Computed values

Within DFT (r2SCAN), a neutral H_i center in MnRh6Pt in #47 (32-atom cell) is found to have a max. displacement of host atoms of 0.035 Å.

Within DFT (r2SCAN), a neutral Zn_i center in Mg2Zn2S3Te in #156 (32-atom cell) is found to have a max. displacement of host atoms of 0.290 Å.

Within DFT (r2SCAN), a neutral Cd_i center in Cd3SSe2 in #186 (48-atom cell) is found to have a max. displacement of host atoms of 0.343 Å.

Within DFT (r2SCAN), a neutral Cu vacancy (next to 2 Cu) in La3PdCu3 in Imm2 (35-atom cell) is found to have a max. displacement of host atoms of 0.074 Å.

Within hybrid DFT (HSE06), a neutral B interstitial in PbB2ZrO6 in R-3 (30-atom cell) is found to have a max. displacement of host atoms of 1.703 Å.

Within DFT (r2SCAN), a neutral H_i center in Zr3Nb2N5 in #12 (30-atom cell) is found to have a max. displacement of host atoms of 0.160 Å.

A neutral B_i center in Rh4Sn3Sb in #6 (32-atom cell) was studied in DFT (r2SCAN), where its max. displacement of host atoms equals 0.311 Å.

Within DFT (r2SCAN), a neutral He_i center in VWIr2 in #123 (32-atom cell) is found to have a max. displacement of host atoms of 0.303 Å.